First-principles data

crystal  system  method  remark  result
the reaction MoH2Cp2* + H* → MoHCp2* + H2* on Mo(110) precovered with 11.4 H per nm²  1.75 nm² cell  harmonic transition-state theory on r2SCAN+rVV10//rev-vdW-DF2  the same calculation in rev-vdW-DF2 missed its lab check on clean surfaces' barriers; an adsorbed state may be short-lived; the barrier may be far too high, as the path may not begin at the reactant's lowest pose; may be too fast, as any rise to the separated fragments isn't counted  log10 of the forward rate constant in site⁻¹ s⁻¹ at 200 °C and unit coverages -22.4; log10 of the forward rate constant in site⁻¹ s⁻¹ at 300 °C and unit coverages -16.0; log10 of the forward rate constant in site⁻¹ s⁻¹ at 400 °C and unit coverages -11.6
H loss from cyclo[CH(O)CHCHCHCHCHCHCH]* to the surface, giving cyclo[C(O)CHCHCHCHCHCHCH]* + H*, on Cu(111)  -  harmonic transition-state theory on r2SCAN+rVV10//rev-vdW-DF2  the same calculation in rev-vdW-DF2 missed its lab check on barriers  log10(k1/s⁻¹), forward step, T = 200 °C 7.0; log10(k1/s⁻¹), forward step, T = 300 °C 8.2; log10(k1/s⁻¹), forward step, T = 400 °C 9.0; 300 °C reverse rate constant per site at unit coverages, log10(k/s⁻¹) 0.9
Al(Me-amd)(C2H5)* → Al(Me-amd)* + C2H5* on the Al/Ni-terminated NiAl(110) surface  Me-amd: N,N'-dimethylacetamidinate  harmonic transition-state theory on r2SCAN+rVV10//rev-vdW-DF2  the same calculation in rev-vdW-DF2 missed its lab check on barriers  log10(k1/s⁻¹), forward step, T = 200 °C 4.3; log10(k1/s⁻¹), forward step, T = 300 °C 5.9; log10(k1/s⁻¹), forward step, T = 400 °C 7.0; 300 °C reverse rate constant per site at unit coverages, log10(k/s⁻¹) 9.6
reaction RuCp(CO)* → Ru(Cp)* + CO* on Ru(10-11)  -  harmonic transition-state theory on RPBE//rev-vdW-DF2  -  log10(k1/s⁻¹), forward step, T = 200 °C 10.0; log10(k1/s⁻¹), forward step, T = 300 °C 10.6; log10(k1/s⁻¹), forward step, T = 400 °C 11.0; 300 °C reverse rate constant per site at unit coverages, log10(k/s⁻¹) 7.9
the reaction POF3* → PF3* + O* on Rh(211)  -  harmonic transition-state theory on optB88-vdW//rev-vdW-DF2  the same calculation in rev-vdW-DF2 missed its lab check on barriers  log10(k1/s⁻¹), forward step, T = 200 °C 12.3; log10(k1/s⁻¹), forward step, T = 300 °C 12.4; log10(k1/s⁻¹), forward step, T = 400 °C 12.5; 300 °C reverse rate constant per site at unit coverages, log10(k/s⁻¹) 6.7; log10 of the probability of reaction per surface impingement from the gas at 300 °C 0.0
the reaction Ir(hfac)(CO)* → Ir(hfac)* + CO* on Ir(111)  hfac: hexafluoroacetylacetonate  harmonic transition-state theory on RPBE//rev-vdW-DF2  -  log10(k1/s⁻¹), forward step, T = 200 °C 13.0; log10(k1/s⁻¹), forward step, T = 300 °C 13.1; log10(k1/s⁻¹), forward step, T = 400 °C 13.1; 300 °C reverse rate constant per site at unit coverages, log10(k/s⁻¹) 0.5
the reaction CH3CH(C)NCHCNCCH2* → CH3CH(C)NCHCNCCH* + H* on Ni(111)  -  harmonic transition-state theory on rev-vdW-DF2  this method missed its lab check on barriers; close to its periodic image, so may depend on the cell's size  log10(k1/s⁻¹), forward step, T = 200 °C 7.6; log10(k1/s⁻¹), forward step, T = 300 °C 8.6; log10(k1/s⁻¹), forward step, T = 400 °C 9.3; 300 °C reverse rate constant per site at unit coverages, log10(k/s⁻¹) 6.7
SiH3SiH2SiH2* → SiH3SiH2* + SiH2* step on Si-terminated RhSi(011), MnP prototype, with b < a < c  -  harmonic transition-state theory on RPBE//rev-vdW-DF2  the saddle has no imaginary mode on a rigid slab  log10(k1/s⁻¹), forward step, T = 200 °C 7.5; log10(k1/s⁻¹), forward step, T = 300 °C 8.6; log10(k1/s⁻¹), forward step, T = 400 °C 9.3
SiClF3* → SiClF2* + F* on Ru/Si-terminated RuSi(110) with the CsCl structure  -  harmonic transition-state theory on RPBE//rev-vdW-DF2  the saddle is mainly another motion than the bond's breaking; the reactant is unbound in this method, so this means little  log10(k1/s⁻¹), forward step, T = 200 °C -2.3; log10(k1/s⁻¹), forward step, T = 300 °C 0.1; log10(k1/s⁻¹), forward step, T = 400 °C 1.9
the reaction TaHBr4* → TaBr4* + H* on Al-terminated Al3Ta(110)  -  harmonic transition-state theory on RPBE//rev-vdW-DF2  -  log10(k1/s⁻¹), forward step, T = 200 °C 6.6; log10(k1/s⁻¹), forward step, T = 300 °C 7.7; log10(k1/s⁻¹), forward step, T = 400 °C 8.4; 300 °C reverse rate constant per site at unit coverages, log10(k/s⁻¹) 7.9
formation of H* and I* from HI* on the Si-terminated PtSi(011) slab (bulk lattice parameters b < a < c)  -  harmonic transition-state theory on optB88-vdW//rev-vdW-DF2  the same calculation in rev-vdW-DF2 missed its lab check on barriers; the saddle is mainly another motion than the bond's breaking  log10(k1/s⁻¹), forward step, T = 200 °C 11.8; log10(k1/s⁻¹), forward step, T = 300 °C 11.8; log10(k1/s⁻¹), forward step, T = 400 °C 11.7; 300 °C reverse rate constant per site at unit coverages, log10(k/s⁻¹) -3.8; log10 of the probability of reaction per surface impingement from the gas at 300 °C -0.2
fluorine loss from adsorbed SiFI2 (SiFI2* → SiI2* + F*) on the Si/Ti-terminated C54-TiSi2(131) slab with bulk axes a < b < c  -  harmonic transition-state theory on rev-vdW-DF2  this method missed its lab check on barriers; the barrier may be far too high, as the path may not begin at the reactant's lowest pose; further bonds break past the saddle  log10(k1/s⁻¹), forward step, T = 200 °C 7.3; log10(k1/s⁻¹), forward step, T = 300 °C 8.3; log10(k1/s⁻¹), forward step, T = 400 °C 8.9; 300 °C reverse rate constant per site at unit coverages, log10(k/s⁻¹) 7.8
reaction SiC* → C* + Si* on Co/Si-terminated CoSi(100)  -  harmonic transition-state theory on RPBE//rev-vdW-DF2  -  log10(k1/s⁻¹), forward step, T = 200 °C 3.2; log10(k1/s⁻¹), forward step, T = 300 °C 4.8; log10(k1/s⁻¹), forward step, T = 400 °C 6.0
reaction NH3* + O* → NH2* + OH* on the Al/Ir-terminated IrAl(110) surface  -  harmonic transition-state theory on optB88-vdW//rev-vdW-DF2  the same calculation in rev-vdW-DF2 missed its lab check on barriers; the saddle has no imaginary mode on a rigid slab  log10 of the forward rate constant in site⁻¹ s⁻¹ at 200 °C and unit coverages 3.4; log10 of the forward rate constant in site⁻¹ s⁻¹ at 300 °C and unit coverages 4.9; log10 of the forward rate constant in site⁻¹ s⁻¹ at 400 °C and unit coverages 5.9; 300 °C reverse rate constant per site at unit coverages, log10(k/s⁻¹) 7.2
surface reaction SiH2OC(CH3)(CHC(CH3)(O))(ads) → acac(ads) + SiH2(ads) on NiSi2(111) with Si termination  acac: acetylacetonate  harmonic transition-state theory on RPBE//rev-vdW-DF2  -  log10(k1/s⁻¹), forward step, T = 200 °C 6.8; log10(k1/s⁻¹), forward step, T = 300 °C 8.2; log10(k1/s⁻¹), forward step, T = 400 °C 9.2; 300 °C reverse rate constant per site at unit coverages, log10(k/s⁻¹) 8.8
the reaction Ni(CO)4* → Ni(CO)3* + CO* on Ni/Si-terminated NiSi(010) (axes b < a < c)  -  harmonic transition-state theory on r2SCAN+rVV10//rev-vdW-DF2  the same calculation in rev-vdW-DF2 missed its lab check on barriers; it probably has a faster way to split  log10(k1/s⁻¹), forward step, T = 200 °C 9.8; log10(k1/s⁻¹), forward step, T = 300 °C 10.3; log10(k1/s⁻¹), forward step, T = 400 °C 10.7; 300 °C reverse rate constant per site at unit coverages, log10(k/s⁻¹) 2.5; log10 of the probability of reaction per surface impingement from the gas at 300 °C 0.0